TiCe₂K₂S₆ [#12]
functional: r2SCAN+rVV10
μ_0M_s: 0.077 T
spin polarisation at the Fermi level: 100 %

La5Mg4Al [P4/mmm]
functional: r²SCAN
μ_0M_s: 0.017 T
spin polarisation at the Fermi level: -1 %